Calculated properties

compound  symmetry  system  theory  remark  result
bare Mo(110)  -  surface Mo atom (bonded to 10 Mo, and to N of the adsorbate; 0.1 Å above the adsorbate-free surface's top heavy atom; one of 2 alike) beside intact adsorbed NH2, coverage 0.89 per nm²  r2SCAN on r2SCAN+rVV10 geometries  -  Bader effective charge of molybdenum in the ground state 0.27 e; net Bader charge of the core-ionized molybdenum atom, core-hole charge included -0.18 e
β-Si3N4(0001) with 6.0 NH2 and 6.0 NH per nm²  -  reaction N-H* + SiH3(NSi2H6) → N-SiH3* + disilazane (first ligand exchange), 1.50 nm² cell  r2SCAN+rVV10  this method missed its lab check on barriers; a higher saddle may lie on the way; a lower path may exist  activation barrier relative to the adsorbed state 0.99 eV; TS energy vs. separated reactants 0.51 eV; reverse barrier height with respect to the products in their adsorbed state 1.08 eV; max(Ej − Ei) over all states i and later states j of the reaction path, including the desorbed state 0.99 eV
C  Fd-3m  interstitial H, net spin 1 μB at charge 0 and 0 μB at charge -1  HSE06  -  trap level Et − Ev (−1/0) 3.93 eV; trap depth Ec − Et (−1/0) 1.37 eV
AlN(10-10), with one NH2 on each top Al and one H on each top N  -  reaction N-AlMeCl* + NH3 → N-AlCl(NH2)* + CH4 (co-reactant's ligand exchange; following N-H* + AlMe2Cl → N-AlMeCl* + CH4; the grafted Al is bonded to one N and one NH2 of the surface), 0.93 nm² cell  transition-state theory on ωB97M-V//r2SCAN+rVV10  r2SCAN+rVV10 missed its lab check on barriers  log10 of the gas-surface reaction rate in s⁻¹ per free site at a reactant gas pressure of 1 Torr and 100 °C -15.6; log10 of the gas-surface reaction rate in s⁻¹ per free site at a reactant gas pressure of 1 Torr and 200 °C -11.8; log10 of the gas-surface reaction rate in s⁻¹ per free site at a reactant gas pressure of 1 Torr and 300 °C -9.2; log10 of the gas-surface reaction rate in s⁻¹ per free site at a reactant gas pressure of 1 Torr and 400 °C -7.4; log10 of the rate constant in s⁻¹ from the adsorbed state at 100 °C -9.9; log10 of the rate constant in s⁻¹ from the adsorbed state at 200 °C -5.0
Si0.5Ge0.5(100), with OH on each dimer's Si and H on its Ge, on alternate sides of the row  -  (dimethylamino)trimethylsilane adsorbed, 1.22 nm² of surface per supercell  transition-state theory on HSE06-D3(BJ)//r2SCAN+rVV10  not checked against measurements; one random arrangement of the alloy  Ea(molecular desorption, 250 °C) in the Arrhenius rate law 0.81 eV; decadic logarithm of the molecular desorption rate constant in s⁻¹ at 150 °C 8.4; decadic logarithm of the molecular desorption rate constant in s⁻¹ at 250 °C 10.2; decadic logarithm of the molecular desorption rate constant in s⁻¹ at 350 °C 11.5; decadic logarithm of the molecular desorption rate constant in s⁻¹ at 450 °C 12.4
the second transition state in the aqueous cleavage of the Si-N bond of Si(SiH3)(NH2)2-NHSiH3 (a cluster model of silicon-rich nitride) by F⁻  -  3 further explicit waters, etchant at 1 mol/L, associative path; at this point: H transfer  ωB97M-V/SMD//B3LYP-D4  -  Wiberg bond order between the central Si and the leaving N 0.47; IAO atomic charge at the Si centre 1.43 e; q_IAO(leaving N) -1.04 e
one Na atom on free-standing monolayer 1H-MoS2 with O in place of both S atoms of one column  -  at the transition state for passing through  r2SCAN+rVV10  -  deformation energy of the sheet 6.57 eV
bare Pt(111)  -  reaction Hf(NEtMe)4 → C12H31HfN4* + H* (by C-H scission; Hf(NEtMe)4 = tetrakis(ethylmethylamido)hafnium), 1.07 nm² cell  RPBE//r2SCAN+rVV10  r2SCAN+rVV10 missed its lab check on barriers; crowded by its periodic images; its electronic state is in doubt  activation energy from the adsorbed state 0.79 eV; apparent activation energy relative to the separated reactants 1.16 eV
amorphous InGaZnO_x (In/Ga/Zn molar ratio 2/1/1)  -  O atom (bonded to 3 In and 1 Zn; to 2 In and 1 Zn without the defect; 3.75 Å from the defect) at an O vacancy holding one H (charge -1; as H on metal; the missing O was bonded to 1 Ga and 2 Zn; nearest metals Zn at 1.6 Å, Ga at 1.6 Å, Zn at 2.2 Å, Zn at 2.6 Å and In at 3.3 Å)  HSE06 on r2SCAN geometries  such values missed their lab check; a learned potential made the glass; the structure isn't a minimum in HSE06; it may ionize in a larger cell; metals trap two of the electrons, and in HSE06 such forms are almost never as stable as charge +1  C_Q(¹⁷O) -0.90 MHz
*RhCl(CO)2 → *Rh(CO)2 + *Cl on CO*-precovered Rh(111), 7.9 CO* nm⁻²  -  slab area 1.01 × 10⁻¹⁴ cm² per cell  rev-vdW-DF2  this method missed its lab check on clean surfaces' barriers; the barrier may be too high, as the path starts above the reactants' lowest state; the layer rearranges into a higher form than its reference, and a lower one may exist  difference in gas-referenced transition-state energy between the covered and clean surfaces (covered − clean) 1.58 eV
Nb  Im-3m  free-standing 1.32 nm diameter [100] nanowire, 25 atoms per repeat  r²SCAN  magnetic here, unlike the bulk, perhaps spuriously; functionals differ widely on its moments  maximum magnetic moment per atomic site 0.29 μB; min. on-site moment μ_min (negative if antiparallel to μ_max) 0.01 μB; sum of local magnetic moments per 25-atom cell 2.23 μB
HfSiO4 (hafnium orthosilicate)  I4_1/amd, tetragonal  point defect v_{Si}, charge +1, spin 3/2, about Cs symmetry, nucleus: O with 1 O at 1.31 Å and 2 Hf at 2.15 to 2.79 Å, 5.59 Å from the atom with the most spin  DD-PBE0 on HSE06 geometries  this charge is never the stable one; a lower, rearranged state exists; the state is in doubt; the ground state is unsure  isotropic hyperfine parameter a for ¹⁷O -14.0 MHz; ¹⁷O axial hyperfine parameter b with A∥ = a + 2b -27.7 MHz; eQV_zz/h at the ¹⁷O nucleus -13.8 MHz; spin density integrated over the atom's Voronoi cell 0.463 electrons